{"compound": "ordered Ba0.25Ca0.75", "space_group": "Fm-3m", "system": "constrained to the BaSr3 lattice", "method": "PBEsol", "bulk modulus [GPa]": 8}
{"compound": "Nb2HfN3", "space_group": "P4/mmm", "method": "PET-OMAD-S (machine-learned potential)", "formation energy [eV/atom]": -1.44}
{"compound": "Hg3K2Ge2S8", "space_group": "C2", "system": "under uniaxial strain of +3% in the [100] direction", "method": "LAK", "calculated smallest direct gap [eV]": 2.592}
{"compound": "GaSnGe2", "space_group": "Pmm2", "method": "PBEsol", "volume [Å³/atom]": 20.4}
{"compound": "Al3Ta3C5", "space_group": "P6_3/mmc", "system": "pressure: 20 GPa", "method": "MACE-MPA-0 (machine-learned potential)", "volume [Å³/atom]": 10.5}
{"compound": "ordered GaP0.5Sb0.5", "space_group": "P3m1", "method": "PBE", "volume [Å³/atom]": 25.3}
{"compound": "PdIrGe", "space_group": "P4/nmm", "method": "PBE", "lattice constant a [Å]": 3.901, "lattice constant c [Å]": 6.334, "density [g/cm³]": 12.79, "mean distance to the nearest neighbour [Å]": 2.445}
{"compound": "hcp Ag", "space_group": "P6_3/mmc", "method": "r2SCAN", "density of states within about 0.2 eV of the Fermi level [states/eV per atom]": 0.259, "mean Fermi velocity [10⁵ m/s]": 14.40}
{"compound": "ordered In0.5Sc0.5N", "space_group": "C2/m", "method": "PET-MAD-S 1.6+D3(BJ) (machine-learned potential)", "shear modulus (Hill average) [GPa]": 123.3, "Young's modulus (Hill average) [GPa]": 306.7}
{"compound": "Nb3Zr2C2N3", "space_group": "R3m", "system": "pressure: 6 GPa", "method": "PBEsol", "calculated band gap [eV]": 0.00}
{"compound": "Al4Ni3Pt", "space_group": "P4/mmm", "system": "(001) plane strained biaxially by +2.4%, remaining dimensions unchanged", "method": "r2SCAN", "remark": "doubtful: it includes the strain energy of another functional's geometry", "energy relative to the unstrained cell [meV/atom]": 34.00}
{"compound": "Pb2SeTe", "space_group": "Pm", "system": "+3% biaxial strain in the (010) plane", "method": "PET-MAD-S 1.6 (machine-learned potential)", "volume [Å³/atom]": 33.8}
{"compound": "GeSi3O8", "space_group": "C2", "system": "+1% biaxial strain in the (001) plane, other dimensions held", "method": "GLLB-SC", "mean electron effective mass [m_e]": 0.73}
{"compound": "NiTiSi4", "space_group": "Amm2", "system": "pressure: 8 GPa", "method": "r2SCAN", "calculated band gap [eV]": 0.00}
{"compound": "TaHfCSi", "space_group": "R3m", "method": "PBEsol", "density [g/cm³]": 11.48, "mean distance to the nearest neighbour [Å]": 2.331, "lattice constant a [Å]": 3.161, "lattice constant c [Å]": 20.03, "mean distance from the Ta site to its 3 nearest neighbours [Å]": 2.181}
{"compound": "MoTaN2", "space_group": "P-6", "system": "under uniaxial strain of +1% in the [11-20] direction", "method": "PET-OMat-S (machine-learned potential)", "volume [Å³/atom]": 11.2}